r2SCAN linear response predicts that MoBrCl2 (Cmcm) has a linear-response magnon bandwidth W of 134 meV and a magnon velocity from linear response of 64.3 km s⁻¹. r2SCAN gives Zr3Os (I-42m, No. 121) a cell volume per atom of 21 Å3/atom. an optimally tuned hybrid with spin-orbit coupling predicts that CsLa2CuS4 (Cmcm, No. 63) has a calculated E_gap of 2.6 eV. r2SCAN gives Y2RhPd (Fm-3m, No. 225) a total magnetic moment per atom of 0.0 Bohr magnetons per atom. r2SCAN gives CeNb5Ru4 (P4/m, No. 83) an E_f of -0.2 eV atom⁻¹. r2SCAN+rVV10 gives YSeBr (Pmmn, No. 59) a crystallographic density Dx of 4.48 g/cm3 and a crystal binding energy relative to isolated atoms of 5.02 eV atom⁻¹. r2SCAN gives Li3Mg2Ti2B2 (P-6m2, No. 187) a total magnetic moment per atom of 0.0 Bohr magnetons per atom. HSE06 gives Li4MoO5 (I4, No. 79) a calculated min. direct gap of 4.42 eV. PBE predicts that BaNiF4 (barium nickel tetrafluoride) (Cmc2_1, No. 36) has a calculated E_gap of 1.6 eV. r2SCAN+U predicts that LiMn2O2(AsO4) (P-1, No. 2) has an average voltage for complete lithium deintercalation of 3.89 V. r2SCANh predicts that Lu3TaO7 (C2221) has a calculated min. direct gap of 4.94 eV, a bandgap calculated with spin–orbit coupling (SOC) of 4.71 eV, a crystallographic density Dx of 9.71 g/cm3 and a ΔE vs. competing phases of 11 meV atom⁻¹. r2SCANh gives PbThO2(TeO3) (Cm, No. 8) a cell volume per atom of 17 Å3/atom. PBEsol+DMFT at 600 K predicts that KNiO2 (C2/m, No. 12) (double counting: following, kelvin: 600) has a magnetic-ion contribution to the states at the poorer edge of that gap of 50 %. r2SCAN+U+rVV10 gives VCl3 (vanadium trichloride) (P-1, No. 2) a maximum spin polarization of the current over all directions of 0.0 %, a largest altermagnetic splitting between spin-up and spin-down bands of 0.00 eV and an average AM spin splitting of 0.000 eV. r2SCAN gives NbTe4 (P4/mcc) a total magnetic moment per atom of 0.0 Bohr magnetons per atom. PBE predicts that KSiF5 (P4_2/mmc, No. 131) has a crystallographic density Dx of 1.92 g/cm3, a ΔE vs. competing phases of 58 meV atom⁻¹ and a crystal binding energy relative to isolated atoms of 4.69 eV atom⁻¹. r2SCAN gives PdVBr4 (P2/m) a crystallographic density Dx of 4.90 g/cm3, a ΔE vs. competing phases of 40 meV atom⁻¹, a crystal binding energy relative to isolated atoms of 3.20 eV atom⁻¹ and a density of states at the Fermi level of 0.08 per eV per atom. r2SCAN+U predicts that Rb3MoCl6 (R-3, No. 148) has a site magnetic moment (max.) of 2.17 Bohr magnetons, a magnetic polarization J of 0.11 T and a min(E_non-FM) − EFM of 0.0 meV per magnetic atom. HSE06 gives KLuP2S6 (P312) a calculated min. direct gap of 4.08 eV. r2SCAN gives VFeCoBe (R-3m, No. 166) a crystallographic density Dx of 7.23 g/cm3 and a crystal binding energy relative to isolated atoms of 4.64 eV atom⁻¹. PBE gives normal spinel zinc iron oxide a total magnetic moment per atom of 0.0 Bohr magnetons per atom. r2SCAN gives LiFeZnP2 (Pccm, No. 49) an E_f of -0.4 eV atom⁻¹. r2SCAN+rVV10 gives TlScZrS6 (C2/c) a total magnetic moment per atom of 0.0 Bohr magnetons per atom. PBE gives MoBe2C2 (P-3m1, No. 164) an E_f of -0.1 eV atom⁻¹.